| Compound | Symmetry | Case | Method | Bulk modulus [GPa] | measured |
|---|---|---|---|---|---|
| AuNiNb6 | Pm-3 | - | GGA-PBEsol | 199 | - |
| HgCdBeS3 | Cm | - | GGA-PBEsol | 69 | - |
| full-Heusler SnNi2Lu | - | on the lattice of UNi2Sn | r²SCAN | 111 | - |
| Ni9Pt2Ge | I4/mmm | I4/mmm order with 67% unlike pairs | GGA-PBEsol | 231 | - |
| NiMn2W | P4/mmm | - | MACE-MPA-0 (machine-learned potential) | 196 | - |
| FeMo5 | C2/m | - | MACE-MPA-0 (machine-learned potential) | 260 | - |
| MgHg3Te4 | R3m | - | DFT-LDA | 49 | - |
| PtBaTeS6 | P-31c | - | PET-OMat-S (machine-learned potential) | 43 | - |
| Ni2CoTiGe2 | P4mm | - | PET-OMat-S (machine-learned potential) | 141 | - |
| CuNiPtFe | I-4m2 | - | MACE-MPA-0 (machine-learned potential) | 197 | - |
| ZrGeO4 | I-4m2 | - | r²SCAN | 189 | ZrGeO4 (I41/a): bulk modulus = 238 GPa |
| Ni2AgCr | F222 | - | MACE-MPA-0 (machine-learned potential) | 127 | - |
| Cd4MgSe2Te3 | R3m | - | MACE-MPA-0 (machine-learned potential) | 36 | - |
| AlGaCu2O4 | P-3m1 | - | GGA-PBEsol | 174 | - |
| Au3Ag5 | P2/m | - | r²SCAN | 120 | - |
| CrLiTl2H6 | P-3m1 | - | GGA-PBEsol | 20 | - |
| Rh4NiPt5 | P3m1 | - | PET-OMat-S (machine-learned potential) | 229 | - |
| Mn2WMgB4 | Pmmm | - | SevenNet-l3i5 (machine-learned potential) | 184 | - |
| GaHf4GeC2 | P-6m2 | - | r²SCAN | 158 | - |
| AlGaAsSb | P3m1 | - | DFT-LDA | 62 | - |
| CrV3C4 | P4/mmm | - | MACE-MPA-0 (machine-learned potential) | 333 | - |
| Cu3PtNi | Imm2 | - | SevenNet-l3i5 (machine-learned potential) | 175 | - |
| Ca2BO3F | R-3c | - | HSE | 56 | - |
| AlAgMg2Te4 | I-42m | - | vdW-DF-cx | 42 | - |